Simulation summary

At the DFT-HSE06 level, BaMoPO6 (P-31c) shows a magnetic moment of 0.11 μB/atom. At the vdW-DF-cx level, WSnS4 (Cm) shows a volume of 20.4 Å³/atom. At the DFT-HSE06 level, BaAl2SnO6 (R-3) shows a theoretical band gap of 5.30 eV. According to DFT-r2SCAN, ordered Cd0.4Hg0.6Te (I-4m2) has a density of 6.861 g/cm³, a mean distance to the nearest neighbour of 2.842 Å, a lattice constant a of 4.653 Å, a lattice constant c of 32.75 Å and a mean distance from the Hg site to its 4 nearest neighbours of 2.848 Å. According to r2SCAN+D3(BJ), AlSbSe4 (P2/m) has a density of states within about 0.2 eV of the Fermi level of 0.426 states/eV per atom. At the DFT-HSE06 level, LaAg2GeSb (P4/nmm) (remark: doubtful) shows a density of states within about 0.2 eV of the Fermi level of 0.095 states/eV per atom. According to WC, Zr2PtNiSi2 (R3m) has a hole mass (harmonic mean over directions) of 0.861 m_e. According to DFT-HSE06, ordered GeS0.2Te0.8 (R-3m) has an onset of strong absorption (10 per μm) of 0.816 eV, a reflectance at 589 nm of 77.79 %, a refractive index at 589 nm of 5.186, an extinction coefficient at 589 nm of 7.425, a refractive index at 193 nm of 1.022 and an extinction coefficient at 193 nm of 1.190. At the PBEsol+SOC level, Fe4IrCoGe2 (P-4m2) shows a theoretical band gap of 0.00 eV. At the DFT-r2SCAN level, Cu3Pd3In2SnSb (Pm) (under biaxial strain of +1.5% in the (001) plane) shows a density of states within about 0.2 eV of the Fermi level of 0.271 states/eV per atom and a mean in-plane stress, positive in tension of 2.603 GPa. According to r2SCAN+D3(BJ), HfSn3S4Se2Te2 (Cm) has a volume of 26.4 Å³/atom. At the MACE-MPA-0 (machine-learned potential) level, Nb3Fe (P4/mmm) shows a volume of 16.6 Å³/atom.